Simulation summary

MgSc₅CuNi₅ (Cm) by HSE06 hybrid DFT => calculated energy gap 0.00 eV
Pt₂AuTe₃ (P-3m1), (0001)-oriented surface, 10.2 Å slab by SOGGA => calculated energy gap 0.00 eV
NbIrCuAl (F-43m), (110)-oriented surface, 6.5 Å slab by r2SCAN meta-GGA => calculated energy gap 0.00 eV
SrLaCuTe₃ (P2₁/m), (010)-oriented surface, 6.6 Å slab by HSE06 hybrid DFT => calculated energy gap 1.55 eV
BeZnTe2 (Cm) by DD-RSH-CAM => calculated energy gap 2.75 eV
BeZnSn₂As₄ (I-4) by PBEsol+D3(BJ) => calculated energy gap 0.36 eV
NbWB (Cmcm) by r2SCAN+SOC => calculated energy gap 0.00 eV
AgAuCuSn, (010) thin film, around 9 Å in thickness, indices relative to the ordered structure's axes by HSE06 hybrid DFT => calculated energy gap 0.00 eV
Hf₂SeTe₃ (Pm), atomically thin sheet, layer count 1 by DFT-LDA => calculated energy gap 0.00 eV
NiAu₂Zn₃, (101) thin film, around 9 Å in thickness, indices relative to the ordered structure's axes by HSE03 => calculated energy gap 0.00 eV
MnFe₂Ni₃ (P4/nmm), (100)-oriented surface, 3.5 Å slab by HSE06 hybrid DFT => calculated energy gap 0.00 eV
AuAg₄In (Cmmm), (100)-oriented surface, 8.2 Å slab by HSE06 hybrid DFT => calculated energy gap 0.00 eV
Cs₃K₂AuBi₂ (C2/m) by MGGAC => calculated energy gap 1.55 eV
SnGeBi₂Se₅ (Cm), (010)-oriented surface, 8.7 Å slab by HISS+SOC => calculated energy gap 0.57 eV
LaCo2 (P6/mmm), (11-20) surface, 3.9 Å film by HISS => calculated energy gap 0.00 eV
CdZnS₂ (Pmc2₁), (010)-oriented surface, 6.9 Å slab by HSE06 hybrid DFT => calculated energy gap 3.02 eV